DFT results

When the reaction O-VO(OiPr)2* → O-VHO(OiPr)* + Me2C=O (β-hydride elimination; following O-H* + VO(OiPr)3 → O-VO(OiPr)2* + iPrOH; the grafted V is bonded to one O of the surface) on SiO2(101) surface (α-cristobalite) bearing 4.9 OH/nm² as single silanols (1.63 nm² supercell) is calculated with r²SCAN+rVV10, the d(V-H) of the new bond, product is 1.62 Å.